- MnClF [Pmn21]: r²SCAN total magnetic moment per atom 0.00 μB per atom
- ZrYF₇ [Imma, orthorhombic]: GGA-PBE total magnetic moment per atom 0.00 μB per atom
- Cr₄Ge₂O₉ [C2/m, monoclinic]: r²SCAN+U total magnetic moment per atom 0.00 μB per atom
- Eu₃BN₂Br₃ [R3̄m, rhombohedral]: r²SCAN (remark: the magnetic order is undecided) total magnetic moment per atom 2.33 μB per atom
- sulfur(IV) chloride [P2₁/m, monoclinic]: r²SCAN+D4 total magnetic moment per atom 0.00 μB per atom
- RaNa₂SiO₄ [P2₁, monoclinic]: r²SCAN total magnetic moment per atom 0.00 μB per atom
- Fe₆CN [P312, trigonal]: r²SCAN total magnetic moment per atom 1.78 μB per atom
- HfHg [P4/nmm]: r²SCAN total magnetic moment per atom 0.00 μB per atom
- RuLuB₂ [Pnma, orthorhombic]: r²SCAN total magnetic moment per atom 0.00 μB per atom
- BaPoTeO6 [P-6c2]: r²SCAN total magnetic moment per atom 0.00 μB per atom
- Sr2FeNbO6 [C2/m]: r²SCAN total magnetic moment per atom 0.00 μB per atom
- MnGdBaAsTe₂ [Cmcm, orthorhombic]: r²SCAN total magnetic moment per atom 0.00 μB per atom
- MnLiNaO₃ [C2/m, monoclinic]: r²SCAN total magnetic moment per atom 0.00 μB per atom
- PbAu2Se2 [I41/amd]: r²SCAN+rVV10 total magnetic moment per atom 0.00 μB per atom
- Cu₂PtPd₅ [P4/nmm, tetragonal]: r²SCAN (remark: the magnetic order is undecided) total magnetic moment per atom 0.14 μB per atom
- Ti₃Mn₃O₈ [R3̄m, rhombohedral]: r²SCAN total magnetic moment per atom 0.21 μB per atom
- V₂KO₄ [Pmmn, orthorhombic]: r²SCANh total magnetic moment per atom 0.43 μB per atom
- MoEuLi₃N₄ [P4̄3m, cubic]: r²SCAN total magnetic moment per atom 0.67 μB per atom
- W₃UB₆ [P6̄m2, hexagonal]: r²SCAN (remark: the magnetic order is undecided) total magnetic moment per atom 0.13 μB per atom
- PtRb₂S₂ [Immm, orthorhombic]: GGA-PBE total magnetic moment per atom 0.00 μB per atom
- PdSeO4 [C2/c]: r²SCAN total magnetic moment per atom 0.00 μB per atom
- V₃Rb₃O₈ [P3̄m1, trigonal]: r²SCAN total magnetic moment per atom 0.00 μB per atom
- Ti₂Sc₃Si₃ [P6₃/mcm, hexagonal]: GGA-PBE total magnetic moment per atom 0.00 μB per atom
- Ir₆Li₂B [Fm3̄m, cubic]: r²SCAN total magnetic moment per atom 0.00 μB per atom
- Pt₂PdBa₂B₂ [C2/m, monoclinic]: r²SCAN total magnetic moment per atom 0.00 μB per atom
- GeSeS [Pm, monoclinic]: r²SCAN+D4 total magnetic moment per atom 0.00 μB per atom
- K4CuAs2 [R-3m]: GGA-PBE total magnetic moment per atom 0.14 μB per atom
- TaYSrBaO₆ [F4̄3m, cubic]: r²SCAN total magnetic moment per atom 0.00 μB per atom
- MgF₂·3H₂O [C2/m, monoclinic]: r²SCAN+D3 total magnetic moment per atom 0.00 μB per atom
- VTlCl₂F [Cmcm, orthorhombic]: r²SCAN+rVV10 total magnetic moment per atom 0.00 μB per atom
- Ni7Ga9 [R3]: GGA-PBE total magnetic moment per atom 0.00 μB per atom
- Pd₂MnZn₂O₈ [C2/m, monoclinic]: r²SCAN+rVV10 total magnetic moment per atom 0.00 μB per atom